Formula  Space group  Functional  Remark  Alloy formation enthalpy from the Pmm2 parent compounds Al4N2AsSb and Ga4N2AsSb [meV atom⁻¹]
Al2Ga2N2AsSb  Pmm2  DFT-r2SCAN  doubtful: the cell and its end members may not have kept one structure  -55.60
Al3GaN2AsSb  Pmm2  DFT-r2SCAN  doubtful: the cell and its end members may not have kept one structure  -91.41